Relaxed structures from a DFT study of SiH2I2 adsorbed on Ni/Si-terminated NiSi(111) precovered with 1.7 CH2CHCH2 per nm²

They can include metastable forms and reference structures, such as a clean host or a free molecule. Learned potentials proposed many of the starting structures, and made any amorphous part.

A slab (C6H12I2Ni42Si49), relaxed in rev-vdW-DF2 with the first 51 atoms held:
111
Lattice="12.2077 0 0 -3.6401 9.4845 0 0 0 27.5" pbc="T T F"
Si 10.925 0.632 6
Si 5.643 3.794 6
Si 0.36 6.955 6
Ni 10.224 2.833 6.214
Ni 4.942 5.995 6.214
Ni -0.341 9.156 6.214
Si 5.426 0.475 6.349
Si 0.144 3.637 6.349
Si 7.069 6.798 6.349
Si 1.746 1.488 6.425
Si 8.671 4.65 6.425
Si 3.389 7.811 6.425
Ni 3.874 2.291 6.56
Ni -1.409 5.453 6.56
Ni 5.516 8.614 6.56
Si 8.455 1.331 6.774
Si 3.172 4.492 6.774
Si -2.11 7.654 6.774
Ni 6.365 2.25 7.511
Ni 1.083 5.412 7.511
Ni 8.008 8.573 7.511
Ni -0.119 1.743 7.78
Ni 6.806 4.905 7.78
Ni 1.523 8.066 7.78
Si 9.998 2.662 8.517
Si 4.716 5.824 8.517
Si -0.567 8.985 8.517
Ni 2.372 1.702 8.731
Ni 9.297 4.863 8.731
Ni 4.015 8.025 8.731
Si 6.102 0.357 8.942
Si 4.499 2.505 8.866
Si 0.82 3.518 8.942
Si -0.783 5.667 8.866
Si 7.745 6.68 8.942
Si 6.142 8.828 8.866
Ni 8.229 1.16 9.077
Ni 2.947 4.321 9.077
Ni -2.336 7.483 9.077
Si 0.603 0.2 9.291
Si 7.528 3.361 9.291
Si 2.246 6.522 9.291
Ni 10.721 1.119 10.028
Ni 5.438 4.28 10.028
Ni 0.156 7.441 10.028
Ni 4.236 0.612 10.296
Ni -1.046 3.773 10.296
Ni 5.879 6.934 10.296
Si 2.147 1.531 11.033
Si 9.072 4.692 11.033
Si 3.789 7.854 11.033
Ni 6.717 0.588 11.239
Ni 8.367 6.876 11.222
Ni 1.446 3.741 11.268
Si 8.847 1.357 11.408
Si 3.59 4.512 11.409
Si -0.098 5.548 11.425
Si -1.706 7.671 11.411
Si 5.188 2.379 11.469
Si 6.832 8.705 11.457
Ni 0.416 0.012 11.585
Ni 7.32 3.197 11.599
Ni 2.044 6.333 11.587
Si -0.301 2.236 11.721
Si 1.371 8.56 11.732
Si 6.585 5.406 11.814
Ni 9.692 3.1 12.621
Ni 4.493 6.307 12.568
Ni -0.786 9.412 12.589
Ni 3.299 2.583 12.843
Ni -1.955 5.763 12.797
Ni 4.942 8.97 12.825
Si 8.359 6.799 13.573
Si 6.565 0.319 13.651
Ni 5.765 2.52 13.704
Si 1.226 3.367 13.655
Ni 0.474 5.579 13.651
Ni 7.512 8.9 13.685
Ni -0.547 1.898 13.85
Ni 1.245 8.128 13.867
Si 1.074 0.398 14.042
Si 4.185 4.359 13.981
Si 2.581 6.287 13.972
Si -0.918 7.416 14.046
Si 9.586 1.079 14.139
Si 7.859 3.37 14.077
Ni 6.316 5.135 14.104
Si 5.889 7.398 14.13
Si 4.165 0.895 14.258
Si -1.225 4.105 14.273
H 7.851 5.29 14.486
C 1.929 0.032 15.77
C 8.757 3.156 15.813
C -1.509 7.995 15.789
C 3.24 0.811 15.938
C 8.991 1.641 15.881
C 10.043 3.993 15.95
H -2.444 7.484 16.064
H 8.065 1.113 16.162
H 3.044 1.857 16.227
H 9.789 5.027 16.244
Si 5.558 5.644 16.225
H 4.263 6.381 16.436
H -0.735 7.703 16.522
H 1.208 0.338 16.551
H 9.773 1.374 16.615
H 8.031 3.474 16.583
H 3.872 0.367 16.726
H 10.69 3.581 16.745
I 7.184 7.027 17.607
I 5.207 3.616 17.714

A slab (C6H12I2Ni42Si49), relaxed in rev-vdW-DF2 with the first 51 atoms held:
111
Lattice="12.2077 0 0 -3.6401 9.4845 0 0 0 27.5" pbc="T T F"
Si 10.925 0.632 6
Si 5.643 3.794 6
Si 0.36 6.955 6
Ni 10.224 2.833 6.214
Ni 4.942 5.995 6.214
Ni -0.341 9.156 6.214
Si 5.426 0.475 6.349
Si 0.144 3.637 6.349
Si 7.069 6.798 6.349
Si 1.746 1.488 6.425
Si 8.671 4.65 6.425
Si 3.389 7.811 6.425
Ni 3.874 2.291 6.56
Ni -1.409 5.453 6.56
Ni 5.516 8.614 6.56
Si 8.455 1.331 6.774
Si 3.172 4.492 6.774
Si -2.11 7.654 6.774
Ni 6.365 2.25 7.511
Ni 1.083 5.412 7.511
Ni 8.008 8.573 7.511
Ni -0.119 1.743 7.78
Ni 6.806 4.905 7.78
Ni 1.523 8.066 7.78
Si 9.998 2.662 8.517
Si 4.716 5.824 8.517
Si -0.567 8.985 8.517
Ni 2.372 1.702 8.731
Ni 9.297 4.863 8.731
Ni 4.015 8.025 8.731
Si 6.102 0.357 8.942
Si 4.499 2.505 8.866
Si 0.82 3.518 8.942
Si -0.783 5.667 8.866
Si 7.745 6.68 8.942
Si 6.142 8.828 8.866
Ni 8.229 1.16 9.077
Ni 2.947 4.321 9.077
Ni -2.336 7.483 9.077
Si 0.603 0.2 9.291
Si 7.528 3.361 9.291
Si 2.246 6.522 9.291
Ni 10.721 1.119 10.028
Ni 5.438 4.28 10.028
Ni 0.156 7.441 10.028
Ni 4.236 0.612 10.296
Ni -1.046 3.773 10.296
Ni 5.879 6.934 10.296
Si 2.147 1.531 11.033
Si 9.072 4.692 11.033
Si 3.789 7.854 11.033
Ni 6.721 0.585 11.23
Ni 8.358 6.885 11.245
Ni 1.447 3.745 11.266
Si 8.854 1.351 11.413
Si 3.595 4.511 11.425
Si -0.106 5.546 11.427
Si -1.713 7.662 11.429
Si 5.195 2.377 11.483
Si 6.833 8.703 11.462
Ni 0.419 0.016 11.578
Ni 7.327 3.178 11.588
Ni 2.04 6.33 11.581
Si -0.29 2.238 11.712
Si 1.376 8.558 11.728
Si 6.591 5.392 11.806
Ni 9.724 3.1 12.594
Ni 4.483 6.311 12.583
Ni -0.782 9.409 12.583
Ni 3.296 2.574 12.831
Ni -1.978 5.753 12.818
Ni 4.939 8.973 12.824
Si 6.561 0.321 13.645
Si 1.238 3.366 13.648
Ni 0.471 5.582 13.642
Si 8.227 6.569 13.623
Ni 5.787 2.547 13.718
Ni 7.54 8.859 13.675
Ni -0.536 1.889 13.842
Ni 1.244 8.122 13.862
Si 1.095 0.413 14.031
Si 7.914 3.547 14.021
Si 4.198 4.343 13.989
Ni 6.335 5.151 14.038
Si 2.576 6.275 13.974
Si -0.922 7.416 14.035
Si 9.595 1.093 14.104
Si 5.891 7.395 14.122
Si 4.189 0.906 14.242
Si -1.19 4.097 14.26
C 1.944 0.051 15.764
C 8.961 1.696 15.825
C 8.776 3.218 15.767
C -1.532 8.006 15.775
C 3.274 0.806 15.931
C 10.085 4.006 15.94
H 6.231 4.967 15.995
H -2.489 7.518 16.019
H 8.011 1.2 16.074
H 3.091 1.849 16.24
H 9.872 5.048 16.238
H 1.231 0.373 16.544
H 8.049 3.536 16.537
H -0.785 7.683 16.524
H 9.706 1.405 16.589
H 3.903 0.334 16.706
H 10.714 3.56 16.73
H 7.534 6.916 16.862
Si 6.393 5.99 17.112
I 4.317 7.36 17.102
I 6.729 4.856 19.288

A slab (C6H12I2Ni42Si49), relaxed in rev-vdW-DF2 with the first 51 atoms held:
111
Lattice="12.2077 0 0 -3.6401 9.4845 0 0 0 27.5" pbc="T T F"
Si 10.925 0.632 6
Si 5.643 3.794 6
Si 0.36 6.955 6
Ni 10.224 2.833 6.214
Ni 4.942 5.995 6.214
Ni -0.341 9.156 6.214
Si 5.426 0.475 6.349
Si 0.144 3.637 6.349
Si 7.069 6.798 6.349
Si 1.746 1.488 6.425
Si 8.671 4.65 6.425
Si 3.389 7.811 6.425
Ni 3.874 2.291 6.56
Ni -1.409 5.453 6.56
Ni 5.516 8.614 6.56
Si 8.455 1.331 6.774
Si 3.172 4.492 6.774
Si -2.11 7.654 6.774
Ni 6.365 2.25 7.511
Ni 1.083 5.412 7.511
Ni 8.008 8.573 7.511
Ni -0.119 1.743 7.78
Ni 6.806 4.905 7.78
Ni 1.523 8.066 7.78
Si 9.998 2.662 8.517
Si 4.716 5.824 8.517
Si -0.567 8.985 8.517
Ni 2.372 1.702 8.731
Ni 9.297 4.863 8.731
Ni 4.015 8.025 8.731
Si 6.102 0.357 8.942
Si 4.499 2.505 8.866
Si 0.82 3.518 8.942
Si -0.783 5.667 8.866
Si 7.745 6.68 8.942
Si 6.142 8.828 8.866
Ni 8.229 1.16 9.077
Ni 2.947 4.321 9.077
Ni -2.336 7.483 9.077
Si 0.603 0.2 9.291
Si 7.528 3.361 9.291
Si 2.246 6.522 9.291
Ni 10.721 1.119 10.028
Ni 5.438 4.28 10.028
Ni 0.156 7.441 10.028
Ni 4.236 0.612 10.296
Ni -1.046 3.773 10.296
Ni 5.879 6.934 10.296
Si 2.147 1.531 11.033
Si 9.072 4.692 11.033
Si 3.789 7.854 11.033
Ni 6.721 0.582 11.229
Ni 8.361 6.891 11.249
Ni 1.447 3.742 11.269
Si 8.85 1.342 11.418
Si 3.596 4.497 11.432
Si -0.106 5.545 11.424
Si -1.712 7.659 11.431
Si 5.198 2.375 11.496
Si 6.834 8.703 11.468
Ni 0.418 0.014 11.581
Ni 7.327 3.179 11.597
Ni 2.041 6.328 11.581
Si -0.29 2.236 11.712
Si 1.376 8.557 11.729
Si 6.603 5.392 11.764
Ni 9.729 3.092 12.591
Ni 4.478 6.299 12.557
Ni -0.783 9.404 12.585
Ni 3.299 2.576 12.839
Ni -1.976 5.746 12.819
Ni 4.951 8.954 12.835
Si 6.568 0.312 13.643
Ni 0.479 5.572 13.635
Si 8.226 6.54 13.643
Ni 5.795 2.542 13.731
Si 1.241 3.353 13.653
Ni 7.525 8.833 13.693
Ni -0.534 1.871 13.839
Ni 6.34 5.113 13.94
Ni 1.254 8.111 13.864
Si 1.085 0.384 14.037
Si 7.933 3.565 14.033
Si 4.22 4.342 14.033
Si 2.588 6.261 13.969
Si -0.913 7.406 14.034
Si 9.588 1.092 14.099
Si 5.894 7.319 14.118
Si 4.192 0.899 14.24
Si -1.176 4.085 14.252
C 1.95 0.032 15.766
C 8.961 1.708 15.825
C 8.794 3.233 15.77
C -1.521 7.989 15.778
C 3.277 0.792 15.93
C 10.114 4.001 15.937
H -2.475 7.495 16.023
H 8.006 1.223 16.078
H 3.092 1.835 16.238
H 9.915 5.043 16.242
H 8.065 3.572 16.529
H -0.772 7.668 16.526
H 1.239 0.353 16.551
H 9.709 1.42 16.587
H 3.911 0.322 16.703
H 10.746 3.542 16.719
H 7.258 8.764 16.733
I 4.263 7.537 16.928
Si 6.504 8.103 17.836
I 7.737 6.094 18.511
H 6.31 8.972 19.029

A slab (C6H12I2Ni42Si49), relaxed in rev-vdW-DF2 with the first 51 atoms held:
111
Lattice="12.2077 0 0 -3.6401 9.4845 0 0 0 27.5" pbc="T T F"
Si 10.925 0.632 6
Si 5.643 3.794 6
Si 0.36 6.955 6
Ni 10.224 2.833 6.214
Ni 4.942 5.995 6.214
Ni -0.341 9.156 6.214
Si 5.426 0.475 6.349
Si 0.144 3.637 6.349
Si 7.069 6.798 6.349
Si 1.746 1.488 6.425
Si 8.671 4.65 6.425
Si 3.389 7.811 6.425
Ni 3.874 2.291 6.56
Ni -1.409 5.453 6.56
Ni 5.516 8.614 6.56
Si 8.455 1.331 6.774
Si 3.172 4.492 6.774
Si -2.11 7.654 6.774
Ni 6.365 2.25 7.511
Ni 1.083 5.412 7.511
Ni 8.008 8.573 7.511
Ni -0.119 1.743 7.78
Ni 6.806 4.905 7.78
Ni 1.523 8.066 7.78
Si 9.998 2.662 8.517
Si 4.716 5.824 8.517
Si -0.567 8.985 8.517
Ni 2.372 1.702 8.731
Ni 9.297 4.863 8.731
Ni 4.015 8.025 8.731
Si 6.102 0.357 8.942
Si 4.499 2.505 8.866
Si 0.82 3.518 8.942
Si -0.783 5.667 8.866
Si 7.745 6.68 8.942
Si 6.142 8.828 8.866
Ni 8.229 1.16 9.077
Ni 2.947 4.321 9.077
Ni -2.336 7.483 9.077
Si 0.603 0.2 9.291
Si 7.528 3.361 9.291
Si 2.246 6.522 9.291
Ni 10.721 1.119 10.028
Ni 5.438 4.28 10.028
Ni 0.156 7.441 10.028
Ni 4.236 0.612 10.296
Ni -1.046 3.773 10.296
Ni 5.879 6.934 10.296
Si 2.147 1.531 11.033
Si 9.072 4.692 11.033
Si 3.789 7.854 11.033
Ni 6.715 0.566 11.249
Ni 1.437 3.746 11.23
Ni 8.374 6.906 11.268
Si 8.853 1.339 11.428
Si 3.569 4.511 11.411
Si -1.685 7.669 11.433
Si 6.819 8.707 11.426
Si 5.19 2.381 11.459
Si -0.088 5.539 11.487
Ni 0.396 0.005 11.579
Ni 7.344 3.177 11.579
Ni 2.043 6.339 11.589
Si -0.267 2.234 11.728
Si 6.637 5.399 11.712
Si 1.314 8.552 11.798
Ni 9.782 3.085 12.585
Ni 4.444 6.258 12.591
Ni -0.797 9.469 12.576
Ni 3.297 2.648 12.821
Ni -1.986 5.74 12.836
Ni 4.949 8.912 12.816
Si 6.592 0.246 13.625
Si 1.276 3.476 13.644
Ni 7.396 8.741 13.641
Ni 5.898 2.527 13.675
Ni 0.506 5.706 13.722
Si 8.164 6.525 13.651
Ni 6.392 5.046 13.84
Ni -0.401 1.797 13.863
Si 9.642 1.088 14.039
Si 8.019 3.566 14.034
Si 2.635 6.699 14.015
Si -1.077 7.508 14.015
Ni 1.065 8.307 14.021
Si -2.706 9.436 13.967
Si 4.247 1.062 14.109
Si 4.317 4.248 14.099
Si -1.096 4.068 14.243
Si 5.735 7.254 14.258
C 9.031 1.677 15.78
C 8.868 3.206 15.767
C 3.681 4.845 15.822
C 3.495 6.367 15.762
C 10.197 3.962 15.933
C 4.801 7.158 15.939
H 1.383 8.452 15.924
H 8.073 1.191 16.026
H 2.727 4.352 16.065
H 10.012 5.006 16.242
H 4.582 8.197 16.241
H 9.778 1.355 16.528
H 8.155 3.529 16.547
H 2.77 6.688 16.533
H 4.423 4.554 16.587
H 10.829 3.491 16.707
H 5.431 6.711 16.728
I 2.845 1.08 17.03
Si 0.57 8.486 17.218
H -0.375 7.338 17.329
I 2.037 8.552 19.211

A slab (C6H12I2Ni42Si49), relaxed in rev-vdW-DF2 with the first 51 atoms held:
111
Lattice="12.2077 0 0 -3.6401 9.4845 0 0 0 27.5" pbc="T T F"
Si 10.925 0.632 6
Si 5.643 3.794 6
Si 0.36 6.955 6
Ni 10.224 2.833 6.214
Ni 4.942 5.995 6.214
Ni -0.341 9.156 6.214
Si 5.426 0.475 6.349
Si 0.144 3.637 6.349
Si 7.069 6.798 6.349
Si 1.746 1.488 6.425
Si 8.671 4.65 6.425
Si 3.389 7.811 6.425
Ni 3.874 2.291 6.56
Ni -1.409 5.453 6.56
Ni 5.516 8.614 6.56
Si 8.455 1.331 6.774
Si 3.172 4.492 6.774
Si -2.11 7.654 6.774
Ni 6.365 2.25 7.511
Ni 1.083 5.412 7.511
Ni 8.008 8.573 7.511
Ni -0.119 1.743 7.78
Ni 6.806 4.905 7.78
Ni 1.523 8.066 7.78
Si 9.998 2.662 8.517
Si 4.716 5.824 8.517
Si -0.567 8.985 8.517
Ni 2.372 1.702 8.731
Ni 9.297 4.863 8.731
Ni 4.015 8.025 8.731
Si 6.102 0.357 8.942
Si 4.499 2.505 8.866
Si 0.82 3.518 8.942
Si -0.783 5.667 8.866
Si 7.745 6.68 8.942
Si 6.142 8.828 8.866
Ni 8.229 1.16 9.077
Ni 2.947 4.321 9.077
Ni -2.336 7.483 9.077
Si 0.603 0.2 9.291
Si 7.528 3.361 9.291
Si 2.246 6.522 9.291
Ni 10.721 1.119 10.028
Ni 5.438 4.28 10.028
Ni 0.156 7.441 10.028
Ni 4.236 0.612 10.296
Ni -1.046 3.773 10.296
Ni 5.879 6.934 10.296
Si 2.147 1.531 11.033
Si 9.072 4.692 11.033
Si 3.789 7.854 11.033
Ni 6.722 0.581 11.231
Ni 8.365 6.886 11.238
Ni 1.446 3.742 11.267
Si 8.851 1.339 11.424
Si 3.594 4.503 11.422
Si -0.108 5.545 11.426
Si -1.712 7.66 11.43
Si 5.199 2.374 11.5
Si 6.833 8.694 11.476
Ni 0.419 0.015 11.574
Ni 7.327 3.181 11.598
Ni 2.039 6.327 11.576
Si -0.291 2.235 11.713
Si 1.376 8.557 11.729
Si 6.598 5.395 11.772
Ni 4.487 6.306 12.549
Ni 9.724 3.094 12.598
Ni -0.786 9.406 12.585
Ni 3.297 2.58 12.841
Ni -1.98 5.749 12.82
Ni 4.952 8.945 12.853
Si 6.563 0.318 13.645
Ni 0.476 5.577 13.636
Si 8.22 6.55 13.63
Ni 5.789 2.548 13.74
Si 1.242 3.361 13.657
Ni 7.532 8.841 13.684
Ni -0.532 1.879 13.841
Si 2.585 6.273 13.949
Ni 1.246 8.118 13.863
Si 1.083 0.385 14.038
Si 4.211 4.359 14.006
Ni 6.338 5.12 13.952
Si -0.92 7.407 14.034
Si 9.596 1.086 14.103
Si 7.926 3.559 14.051
Si 4.186 0.902 14.241
Si 5.908 7.329 14.172
Si -1.182 4.091 14.258
C 1.945 0.031 15.767
C 8.974 1.685 15.832
C 8.799 3.21 15.783
C -1.531 7.986 15.778
C 3.274 0.786 15.931
C 10.114 3.991 15.948
H -2.489 7.497 16.018
H 8.023 1.19 16.079
H 3.084 1.826 16.244
H 9.903 5.028 16.26
H -0.784 7.663 16.526
H 1.235 0.354 16.55
H 9.724 1.385 16.587
H 8.079 3.545 16.552
H 3.909 0.312 16.701
H 10.752 3.534 16.725
H 5.603 3.173 16.904
I 2.822 4.673 17.641
Si 5.183 4.083 18.005
I 6.619 6.078 17.971
H 5.305 3.461 19.35

A slab (C6H12I2Ni42Si49), relaxed in rev-vdW-DF2 with the first 51 atoms held:
111
Lattice="12.2077 0 0 -3.6401 9.4845 0 0 0 27.5" pbc="T T F"
Si 10.925 0.632 6
Si 5.643 3.794 6
Si 0.36 6.955 6
Ni 10.224 2.833 6.214
Ni 4.942 5.995 6.214
Ni -0.341 9.156 6.214
Si 5.426 0.475 6.349
Si 0.144 3.637 6.349
Si 7.069 6.798 6.349
Si 1.746 1.488 6.425
Si 8.671 4.65 6.425
Si 3.389 7.811 6.425
Ni 3.874 2.291 6.56
Ni -1.409 5.453 6.56
Ni 5.516 8.614 6.56
Si 8.455 1.331 6.774
Si 3.172 4.492 6.774
Si -2.11 7.654 6.774
Ni 6.365 2.25 7.511
Ni 1.083 5.412 7.511
Ni 8.008 8.573 7.511
Ni -0.119 1.743 7.78
Ni 6.806 4.905 7.78
Ni 1.523 8.066 7.78
Si 9.998 2.662 8.517
Si 4.716 5.824 8.517
Si -0.567 8.985 8.517
Ni 2.372 1.702 8.731
Ni 9.297 4.863 8.731
Ni 4.015 8.025 8.731
Si 6.102 0.357 8.942
Si 4.499 2.505 8.866
Si 0.82 3.518 8.942
Si -0.783 5.667 8.866
Si 7.745 6.68 8.942
Si 6.142 8.828 8.866
Ni 8.229 1.16 9.077
Ni 2.947 4.321 9.077
Ni -2.336 7.483 9.077
Si 0.603 0.2 9.291
Si 7.528 3.361 9.291
Si 2.246 6.522 9.291
Ni 10.721 1.119 10.028
Ni 5.438 4.28 10.028
Ni 0.156 7.441 10.028
Ni 4.236 0.612 10.296
Ni -1.046 3.773 10.296
Ni 5.879 6.934 10.296
Si 2.147 1.531 11.033
Si 9.072 4.692 11.033
Si 3.789 7.854 11.033
Ni 1.418 3.735 11.249
Ni 8.371 6.887 11.234
Ni 6.696 0.572 11.268
Si 8.842 1.329 11.428
Si 5.203 2.389 11.439
Si 3.574 4.515 11.42
Si -1.686 7.649 11.441
Si 6.801 8.703 11.44
Si -0.097 5.532 11.496
Ni 2.031 6.304 11.533
Ni 7.349 3.177 11.587
Ni -3.241 9.474 11.563
Si -0.276 2.21 11.725
Si 6.603 5.397 11.757
Si 1.325 8.53 11.803
Ni 9.786 3.076 12.581
Ni -0.786 9.46 12.58
Ni 3.301 2.639 12.708
Ni 4.412 6.272 12.655
Ni 4.913 8.935 12.844
Ni -1.976 5.712 12.857
Ni 5.851 2.547 13.65
Si 8.19 6.511 13.616
Ni 7.406 8.759 13.639
Si 6.494 0.291 13.661
Ni 0.509 5.614 13.715
Si 2.505 6.67 13.81
Ni -0.412 1.736 13.853
Ni 6.343 5.086 13.927
Si -2.688 9.42 13.939
Si 9.616 1.098 14.034
Si 7.996 3.606 14.021
Si -1.05 7.496 14.014
Ni 1.046 8.34 14.015
Si 1.406 3.228 14.09
Si 4.277 4.229 14.137
Si -1.03 3.985 14.249
Si 5.828 7.268 14.181
Si 4.055 1.159 14.29
C 8.866 3.224 15.746
C 9.007 1.697 15.768
C 2.374 2.99 15.808
C 3.105 1.631 15.911
C 10.209 3.946 15.912
C 3.383 4.139 15.852
H 8.043 1.22 15.998
H 2.387 0.815 16.112
H 2.889 5.091 16.089
H 10.051 5.001 16.192
H 9.74 1.366 16.528
H 8.16 3.559 16.53
H 1.64 3.074 16.634
H 4.166 3.966 16.616
H 10.809 3.475 16.711
H 3.808 1.649 16.765
H 6.367 5.118 16.842
I 4.42 7.674 17.168
I 8.475 7.484 17.535
Si 6.362 6.268 17.791
H 6.183 5.881 19.217

A slab (C6H12I2Ni42Si49), relaxed in rev-vdW-DF2 with the first 51 atoms held:
111
Lattice="12.2077 0 0 -3.6401 9.4845 0 0 0 27.5" pbc="T T F"
Si 10.925 0.632 6
Si 5.643 3.794 6
Si 0.36 6.955 6
Ni 10.224 2.833 6.214
Ni 4.942 5.995 6.214
Ni -0.341 9.156 6.214
Si 5.426 0.475 6.349
Si 0.144 3.637 6.349
Si 7.069 6.798 6.349
Si 1.746 1.488 6.425
Si 8.671 4.65 6.425
Si 3.389 7.811 6.425
Ni 3.874 2.291 6.56
Ni -1.409 5.453 6.56
Ni 5.516 8.614 6.56
Si 8.455 1.331 6.774
Si 3.172 4.492 6.774
Si -2.11 7.654 6.774
Ni 6.365 2.25 7.511
Ni 1.083 5.412 7.511
Ni 8.008 8.573 7.511
Ni -0.119 1.743 7.78
Ni 6.806 4.905 7.78
Ni 1.523 8.066 7.78
Si 9.998 2.662 8.517
Si 4.716 5.824 8.517
Si -0.567 8.985 8.517
Ni 2.372 1.702 8.731
Ni 9.297 4.863 8.731
Ni 4.015 8.025 8.731
Si 6.102 0.357 8.942
Si 4.499 2.505 8.866
Si 0.82 3.518 8.942
Si -0.783 5.667 8.866
Si 7.745 6.68 8.942
Si 6.142 8.828 8.866
Ni 8.229 1.16 9.077
Ni 2.947 4.321 9.077
Ni -2.336 7.483 9.077
Si 0.603 0.2 9.291
Si 7.528 3.361 9.291
Si 2.246 6.522 9.291
Ni 10.721 1.119 10.028
Ni 5.438 4.28 10.028
Ni 0.156 7.441 10.028
Ni 4.236 0.612 10.296
Ni -1.046 3.773 10.296
Ni 5.879 6.934 10.296
Si 2.147 1.531 11.033
Si 9.072 4.692 11.033
Si 3.789 7.854 11.033
Ni 6.722 0.581 11.228
Ni 8.365 6.885 11.237
Ni 1.446 3.744 11.272
Si 8.852 1.338 11.425
Si 3.596 4.504 11.43
Si -0.11 5.547 11.422
Si -1.712 7.661 11.431
Si 5.199 2.374 11.497
Si 6.833 8.694 11.48
Ni 0.418 0.015 11.574
Ni 7.327 3.181 11.595
Ni 2.038 6.328 11.578
Si -0.293 2.235 11.714
Si 1.376 8.56 11.729
Si 6.594 5.395 11.777
Ni 9.72 3.094 12.597
Ni 4.484 6.306 12.556
Ni -0.783 9.406 12.582
Ni 3.298 2.58 12.839
Ni -1.982 5.751 12.818
Ni 4.952 8.945 12.856
Si 6.568 0.325 13.64
Ni 0.471 5.57 13.63
Si 8.213 6.552 13.629
Ni 5.79 2.55 13.733
Si 1.235 3.352 13.652
Ni 7.526 8.842 13.688
Ni -0.539 1.877 13.841
Si 2.581 6.243 13.948
Ni 1.253 8.108 13.862
Si 1.083 0.389 14.034
Si 7.923 3.565 14.049
Si 4.217 4.351 14.029
Ni 6.336 5.126 13.957
Si -0.917 7.407 14.033
Si 9.587 1.089 14.112
Si 4.19 0.9 14.239
Si 5.899 7.33 14.193
Si -1.188 4.089 14.256
C 1.947 0.035 15.763
C 8.962 1.7 15.835
C 8.791 3.224 15.784
C -1.532 7.99 15.774
C 3.277 0.79 15.928
C 10.107 4.004 15.945
H -2.492 7.504 16.011
H 8.008 1.211 16.08
H 3.094 1.832 16.242
H 9.901 5.045 16.247
H 1.235 0.358 16.544
H 8.064 3.558 16.548
H -0.789 7.666 16.527
H 9.706 1.396 16.596
H 3.91 0.314 16.698
H 10.744 3.552 16.726
I 3.204 7.795 17.028
H 5.522 6.932 19.164
Si 4.199 7.598 19.298
H 4.324 8.958 19.893
I 2.788 6.236 20.771
